Calculations on one impact of a neutral 25 eV Cl atom on Br-terminated Si(100)-(2×1) (one Br per dimer atom) (normal incidence, aimed 0.1 Å from the highest Si atom, on a line passing 0.77 Å from an Br 2.1 Å above the top and 0.10 Å from an Si at the top, slab at 0 K) with r²SCAN molecular dynamics (remark: not checked against measurements; one trajectory, not a mean) yield a count of broken slab bonds among the remaining atoms after relaxation of 4 and a count of newly formed bonds among the remaining slab atoms after relaxation of 4.

With RPBE, we obtain for Ru-site Ti at the coincidence interface of RuAl(110) on O-terminated α-quartz SiO2(0001) (one solute per 1.26 nm² of interface, lattice-matched at 10:6 surface cells with a 0° twist, mismatch strain of 1.1% and -1% taken up by SiO2) (remark: not checked against measurements; an idealized interface, with no sites tried inside the SiO2; the partner has distorted; the host has moments that may be an artifact; the interface was relaxed in a higher electronic state) an energy of the solute at its most stable segregation site minus that on a substitutional site in bulk RuAl of -2.13 eV.

With rev-vdW-DF2, we obtain for the reaction HfHCpCl2* → HfHCpCl* + Cl* on Hf/N-terminated HfN(100) (remark: this method missed its lab check) a barrier height from the adsorbed reactant to the transition state of 0.35 eV.

With CCSD(T)//ωB97X-D3(BJ), we obtain for the gas-phase dissociative ionization e⁻ + ZrCp(OH)2 → Zr(OH)2⁺ + Cp + 2 e⁻ (remark: not checked against measurements) a minimum energy thermochemically required for the reaction at 0 K of 10.88 eV.

Calculations on a Zn atom (bonded to 4 O; 2.38 Å from the defect) at interstitial H (charge +1; as a hydroxyl; nearest metals Zn at 2.3 Å, Zn at 2.4 Å, Zn at 2.4 Å, Ga at 2.6 Å and Zn at 3.1 Å) in amorphous Ga-Zn oxide (Ga:Zn = 1:5) with LAK on r²SCAN geometries (remark: such values missed their lab check; a learned potential made the glass; includes a lasting rearrangement of the glass) yield a ⁶⁷Zn C_Q of 10.3 MHz.

With DFT-HSE06, we obtain for a Co(Si) center in silicon carbodiimide nitride (Aea2, #41) a nearest-neighbor Co-N distance (charge state +1) of 1.81 Å, a Δr(Co) from the lattice site, q = +1 of 0.06 Å, a nearest-neighbor Co-N distance (charge state 0) of 1.82 Å, a Δr(Co) from the lattice site, q = 0 of 0.08 Å, a nearest-neighbor Co-N distance (charge state -1) of 1.85 Å and a Δr(Co) from the lattice site, q = -1 of 0.15 Å.

With HSE06 ΔSCF on r²SCAN+rVV10 geometries, we obtain for an O atom (in C4H10AlO; bonded to C and Al, and to Hf of the surface) of reacted AlMe2(OiPr) (split into C4H10AlO (on Hf and O) and CH3 (on Hf)) on pristine monoclinic HfO2(001) (adsorbed at an areal density of 0.95/nm²) (remark: not checked against measurements; the surface is metastable, as it has a lower form; other products may be lower) an O 1s BE shift (ref. O bound to C and Al in DMAI vapor) of 0.67 eV.

With a mean-field microkinetic model on optB88-vdW//rev-vdW-DF2 (worse than guessing on published processes), we obtain for an AB-type thermal ALD process for Ru on Ru(10-11) (A = Ru(acac)2(CO)2, B = NH3) (doses: 10 Pa for 2 s then 100 Pa for 10 s, with 5 s purges, acac: acetylacetonate) (remark: this model missed its lab check; the precursor already loosens a ligand as it lands; the model has no sink for the precursor's carbon, so any that stays limits growth; no sign that the precursor is stable) an upper edge of the ALD window within the scanned range of 50 to 400 °C of 400 °C.